Calculated properties

According to optB88-vdW, YLuPt$_{2}$Sb$_{2}$ in P$\bar{4}$m2, no. 115 (remark: doubtful: it includes the strain energy of another functional's geometry) has an alloy formation enthalpy from the F$\bar{4}$3m parent compounds YPtSb and LuPtSb of 1.670 meV/atom.